Computed values

Task: estimate the DFT-LDA result for PtPdSi2 (No. 31) (-3% axial strain along [100] at fixed cross-section).
Answer: mean density of states in a window of roughly ±0.2 eV centred on EF 0.230 states/eV per atom and uniaxial normal stress (compression negative) -7.979 GPa

Task: estimate the rev-vdW-DF2 result for Ge2Ti2Te5 (No. 164) ((11-20)-plane biaxial strain: +1.5%, cell clamped out of plane).
Answer: mean density of states in a window of roughly ±0.2 eV centred on EF 0.731 states/eV per atom, strain energy per atom 3.107 meV atom⁻¹ and mean in-plane stress σ∥ (positive = tensile) 1.231 GPa

Task: estimate the vdW-DF-C09 result for NbReS3Te (P3m1).
Answer: mean density of states in a window of roughly ±0.2 eV centred on EF 0.951 states/eV per atom

Q: What does GGA-PBEsol give for Cs3Bi2 (No. 15) (+0.5% uniaxial deformation along [100])?
A: The mean density of states in a window of roughly ±0.2 eV centred on EF is 1.168 states/eV per atom, the strain energy per atom is 0.016 meV atom⁻¹ and the uniaxial normal stress (compression negative) is 0.049 GPa.

Task: estimate the DFT-LDA result for Ga (I-43d).
Answer: mean density of states in a window of roughly ±0.2 eV centred on EF 0.401 states/eV per atom

Q: What does DFT-LDA give for NiZnO2 (R-3m)?
A: The mean density of states in a window of roughly ±0.2 eV centred on EF is 0.530 states/eV per atom, the DOS spin polarization near EF is -64.58 % and the highest spin moment of any atom is 1.366 μ_B.

Task: estimate the GGA-PBE result for MnRuPtPd (No. 47) (remark: not the ground state).
Answer: mean density of states in a window of roughly ±0.2 eV centred on EF 1.113 states/eV per atom, mean magnitude of the group velocity on the Fermi surface 3.307 10⁵ m/s, DOS spin polarization near EF 31.39 % and highest spin moment of any atom 3.226 μ_B

Q: What does DFT-LDA give for CrFeCoCd (No. 216)?
A: The mean density of states in a window of roughly ±0.2 eV centred on EF is 1.306 states/eV per atom, the mean magnitude of the group velocity on the Fermi surface is 1.175 10⁵ m/s, the DOS spin polarization near EF is 43.11 % and the highest spin moment of any atom is 2.574 μ_B.